DD-PBE0 on HSE06 geometries run on AlN (aluminum nitride), Al-site Zr complexed with Al-site Zr, charge +1, spin 1/2, about Cs symmetry, nucleus: Al with 4 N at 1.86 to 1.91 Å, 3.11 Å from the atom with the most spin finished: quadrupole coupling eQVzz/h of ²⁷Al = -3.43 MHz, net spin on the atom (in its Voronoi cell) = 0.058 electrons